First-principles data

crystal, system, method, remark, result
transition state of the gas-phase ligand exchange MoCp(CO)2(NO) + AlCl3 → MoCl(CO)2(NO) + AlCpCl2, "singlet path, step 1 of 2", ωB97X-D3(BJ), -, Al–C separation for the bond created by the reaction 2.06 Å; Mayer bond order of the Al–C bond formed in the reaction 0.62
reactant complex of the gas-phase reaction Al(CH3CH(CH3)O)(CH3)2 + cyclo[OSiH2OSiH2] → Al(OSiH2OSiH2CH3)(CH3CH(CH3)O)(CH3), singlet; second reactant: a molecular model of a siloxane ring of two Si; surface modeled: silica, ωB97X-D3(BJ), -, length of the Al–C bond that is cleaved in the reaction 1.97 Å; bond order (Mayer) of the Al–C bond broken on going from reactants to products 1.11; length of the Si–O bond that is cleaved in the reaction 1.72 Å; bond order (Mayer) of the Si–O bond broken on going from reactants to products 0.88; Al–O separation for the bond created by the reaction 1.96 Å; Mayer bond order of the Al–O bond formed in the reaction 0.46
the transition state of the gas-phase protolysis AlH(CH3)2 + CH3OH → AlH(CH3O)(CH3) + CH4, singlet path, ωB97X-D3(BJ), -, r(Al–C) for the bond being broken 2.13 Å; Mayer bond order of the scissile aluminum–carbon bond 0.66; r(H–O) for the bond being broken 1.19 Å; Mayer bond order of the scissile hydrogen–oxygen bond 0.47; distance between the Al and O atoms of the bond being made 1.88 Å; Mayer bond order of the forming Al-O bond 0.60
gaseous AlMe(NiPr2)⁺, "singlet, cation of: (diisopropylamido)(methyl)aluminium", ωB97X-D3(BJ), -, Al–C interatomic distance (central atom to ligand) 1.906 Å; d(Al–N) 1.726 Å; angle subtended at Al by C and N 179 °
gaseous AlEtCl, name: chloro(ethyl)aluminium, ωB97X-D3(BJ), -, Al–C interatomic distance (central atom to ligand) 1.976 Å; d(Al–Cl) 2.122 Å; angle subtended at Al by C and Cl 116 °
reactant complex of the gas-phase ligand exchange Pt(MeCp)(CH3)3 + Al(CH3)3 → Pt(CH3)4 + Al(MeCp)(CH3)2, singlet, ωB97X-D3(BJ), -, Al–C separation for the bond created by the reaction 3.12 Å; Mayer bond order of the Al–C bond formed in the reaction 0.02
reactant complex of the gas-phase ligand exchange Al(CH3CH(CH3)O)(CH3)2 + AlH3 → AlH(CH3CH(CH3)O)(CH3) + AlH2(CH3), singlet, ωB97X-D3(BJ), -, Al–C separation for the bond created by the reaction 3.89 Å; Mayer bond order of the Al–C bond formed in the reaction 0.00
gas-phase reaction Al(CH3)3 + cyclo[CH2SiH2CH2SiH2] → Al(CH2SiH2CH2SiH2CH3)(CH3)2, second reactant: a molecular model of a carbosilane ring of two Si; surface modeled: a low-k organosilicate, ωB97X-D3(BJ), "the new group bends back onto the metal, which a surface may not allow", Al···C distance for the cleaved bond in the product 4.60 Å; product Mayer bond order for the broken aluminum–carbon bond 0.00; d(Al–C) of the new bond in the product 1.97 Å; Mayer bond index for the Al-C bond formed in the product 0.94; d(Si–C) of the new bond in the product 1.86 Å; Mayer bond index for the Si-C bond formed in the product 1.15
gaseous AlMePh, name: methyl(phenyl)aluminium, ωB97X-D3(BJ), -, Al–C interatomic distance (central atom to ligand) 1.967 Å; C–Al–C angle 116 °
intermediate species in the vapor-phase ligand exchange of Rh(CH₂CHCH₂)₃ with AlH₃ producing RhH(CH₂CHCH₂)₂ and AlH₂(CH₂CHCH₂), "singlet, with both the old and the new bonds", ωB97X-D3(BJ), -, Al–C separation for the bond created by the reaction 2.02 Å; Mayer bond order of the Al–C bond formed in the reaction 0.93
the product complex of the gas-phase ligand exchange Al(C2H5)3 + Si2H6 → AlH(C2H5)2 + CH3CH2SiH2SiH3, singlet, ωB97X-D3(BJ), -, length of the Al–C bond that is cleaved in the reaction 4.11 Å; bond order (Mayer) of the Al–C bond broken on going from reactants to products 0.00; length of the Si–H bond that is cleaved in the reaction 3.27 Å; bond order (Mayer) of the Si–H bond broken on going from reactants to products 0.00; Al–H separation for the bond created by the reaction 1.60 Å; Mayer bond order of the Al–H bond formed in the reaction 0.93
transition state of the gas-phase reaction Al(CH3CH(CH3)O)(CH3)2 + Si(OOH)(OSiH3)3 → Al(OOSi(OSiH3)3)(CH3CH(CH3)O)(CH3) + CH4, singlet path; second reactant: a molecular model of a hydroperoxide; surface modeled: silica, ωB97X-D3(BJ), "another of the model's groups binds in the highest saddle, which may lie too low", r(Al–C) for the bond being broken 2.12 Å; Mayer bond order of the scissile aluminum–carbon bond 0.74; r(H–O) for the bond being broken 1.24 Å; Mayer bond order of the scissile hydrogen–oxygen bond 0.42; distance between the Al and O atoms of the bond being made 2.13 Å; Mayer bond order of the forming Al-O bond 0.39